{"compound": "Os1 Sb2", "space_group": "Pnnm, #58", "method": "DFT-r2SCAN", "bulk modulus B0 [GPa]": 141}
{"compound": "Hf2 Mo1", "space_group": "P-3m1, #164", "method": "DFT-PBEsol", "bulk modulus B0 [GPa]": 146}
{"compound": "Mn5Fe", "space_group": "P-62m", "method": "MACE-MPA-0 (machine-learned potential)", "bulk modulus B0 [GPa]": 235}
{"compound": "Cu2 Mg1 Se1 Si1 Te3", "space_group": "Cm, #8", "method": "DFT-PBEsol", "bulk modulus B0 [GPa]": 57}
{"compound": "Ag1 Cu1 Pt1", "space_group": "I4mm, #107", "method": "EAM (force field)", "remark": "doubtful: it relaxed to a cell whose proportions differ from the given one's by over 8%", "bulk modulus B0 [GPa]": 152}
{"compound": "SrAlPt2Sn", "space_group": "I-4m2", "method": "DFT-PBEsol", "bulk modulus B0 [GPa]": 101}
{"compound": "Ge3 Se2 Sn3 Te4", "space_group": "C2/m, #12", "method": "DFT-PBEsol", "bulk modulus B0 [GPa]": 51}
{"compound": "Nb3 Pd4 Ta1", "space_group": "I4/mmm, #139", "method": "DFT-PBEsol", "bulk modulus B0 [GPa]": 218}
{"compound": "Au3 Rh1 V4", "space_group": "I4/mmm, #139", "method": "DFT-PBEsol", "bulk modulus B0 [GPa]": 221}
{"compound": "N1 Ti1 Y1", "space_group": "P4/nmm, #129", "method": "DFT-PBEsol", "bulk modulus B0 [GPa]": 140}
{"compound": "Br4 Pb1 Sr1", "space_group": "P4/mmm, #123", "method": "DFT-PBEsol", "bulk modulus B0 [GPa]": 34}
{"compound": "Cd3 Li1 O4 Rb1", "space_group": "Cm, #8", "method": "DFT-PBEsol", "bulk modulus B0 [GPa]": 74}
{"compound": "Be1 Hg1 Mg2 S3 Te3 Zn2", "space_group": "P1, #1", "method": "DFT-PBEsol", "bulk modulus B0 [GPa]": 55}
{"compound": "Co3 P4 Ru1 Y2", "space_group": "C222, #21", "method": "DFT-PBEsol", "bulk modulus B0 [GPa]": 171}
{"compound": "BeCuP", "space_group": "R-3m", "method": "DFT-PBEsol", "bulk modulus B0 [GPa]": 127}
{"compound": "ZrTi2Pt3Si3", "space_group": "P3m1", "method": "DFT-PBEsol", "bulk modulus B0 [GPa]": 174}